Computed values

1. Au5Sn [R32], at 20 GPa: DFT-HSE06 (remark: without LO-TO splitting) highest-frequency Γ mode without LO–TO splitting 179 1/cm
2. Ti2PdZn [I4/mmm]: PET-OMat-S (machine-learned potential) (remark: without LO-TO splitting) highest-frequency Γ mode without LO–TO splitting 254 1/cm
3. V2InLuO8 [I-4m2]: DFT-HSE06 (remark: without LO-TO splitting) highest-frequency Γ mode without LO–TO splitting 959 1/cm
4. 2H-tantalum diselenide, +3.38% shear deformation between [1-100] and [0001]: HSE06+D3(BJ) (remark: without LO-TO splitting) highest-frequency Γ mode without LO–TO splitting 286 1/cm
5. Hf3S [R-3c]: DFT-HSE06 (remark: without LO-TO splitting) highest-frequency Γ mode without LO–TO splitting 431 1/cm
6. NiW2 [Cmmm]: DFT-r2SCAN (remark: without LO-TO splitting) highest-frequency Γ mode without LO–TO splitting 225 1/cm
7. HfZrMo2Ge2 [I4mm]: DFT-r2SCAN (remark: without LO-TO splitting) highest-frequency Γ mode without LO–TO splitting 262 1/cm
8. Al2PdCuTi2 [C2/m]: DFT-r2SCAN (remark: without LO-TO splitting) highest-frequency Γ mode without LO–TO splitting 486 1/cm
9. MoRu3Al2 [P4/mmm]: DFT-PBEsol (remark: without LO-TO splitting) highest-frequency Γ mode without LO–TO splitting 350 1/cm
10. IrLa2Ba [R3m]: DFT-HSE06 (remark: without LO-TO splitting) highest-frequency Γ mode without LO–TO splitting 137 1/cm
11. aluminum monoselenide [R-3m]: rev-vdW-DF2 (remark: without LO-TO splitting) highest-frequency Γ mode without LO–TO splitting 451 1/cm
12. Sc2PAs [R-3m]: PET-OMAD-S (machine-learned potential) (remark: without LO-TO splitting) highest-frequency Γ mode without LO–TO splitting 305 1/cm